Simulation summary

crystal, symmetry, system, method, remark, formation energy [eV]
Ti3MoNi2, P4/mmm, "neutral V_Ti (next to 4 Mo, 4 Ni and 6 Ti), 24-atom cell, μi = μi(pure element)", r2SCAN, -, 2.98
Na2ScCrSe4, P2/m, "neutral V_Na (site 2 of 2), 32-atom cell, μi = μi(pure element)", r2SCAN, -, 2.92
Zr4IrGa, P4/mcc, "neutral Zr-on-Ga antisite, 24-atom cell, from the pure elements", HSE06, doubtful: it includes the strain energy of another functional's geometry, 2.13
ScNiGa5, P4/mmm, "neutral Ga_Ni, 28-atom cell, μi = μi(pure element)", SevenNet-l3i5 (machine-learned potential), -, 1.86
RuNiGe4, Fmmm, "neutral V_Ge, 24-atom cell, μi = μi(pure element)", PET-MAD-S 1.6 (machine-learned potential), -, 0.95
CuHgSI, Pna21, "neutral Cu-on-S antisite, 32-atom cell, from the pure elements", r2SCAN, -, 2.09
Ga6P5Sb, Cm, "neutral V_P (site 1 of 3), 36-atom cell, μi = μi(pure element)", PBEsol, -, 2.65
zincblende aluminium arsenide, F-43m, "neutral V_Al, supercell of 54 atoms, under arsenic-rich conditions", rVV10, doubtful: it includes the strain energy of another functional's geometry, 2.57
Co5Pd4Ni3, Cm, "neutral V_Ni (site 1 of 3), 36-atom cell, μi = μi(pure element)", MACE-MPA-0 (machine-learned potential), -, 1.58
TaSn3S2Se6, P3m1, "neutral S vacancy (next to 3 Ta), 36-atom cell, from the pure elements", r2SCAN, doubtful: it includes the strain energy of another functional's geometry, 2.68
K2NaMnCl6, I4/m, "neutral K_i, 30-atom cell, μi = μi(pure element)", LDA, doubtful: it includes the strain energy of another functional's geometry, -2.23
gallium(III) antimonide (GaSb), R-3m, "neutral V_Ga, supercell of 28 atoms, under gallium-rich conditions", optPBE-vdW, -, 1.53
Ir3InAl2, P4/mmm, "neutral V_Ir (8-fold site), 24-atom cell, μi = μi(pure element)", LDA, doubtful: it includes the strain energy of another functional's geometry, 1.92
Ga6Al2Se5S3, P3m1, "neutral H interstitial, 48-atom cell, from the pure elements", r²SCAN+D4, doubtful: it includes the strain energy of another functional's geometry, 1.59
ordered TaW2.5Mo0.5, Pbam, "neutral V_W (site 2 of 3), 32-atom cell, μi = μi(pure element)", optB88-vdW, doubtful: it includes the strain energy of another functional's geometry, 4.44
MgHf3Pd4, P4/mmm, "neutral V_Pd, 32-atom cell, μi = μi(pure element)", PET-OMat-S (machine-learned potential), -, 2.19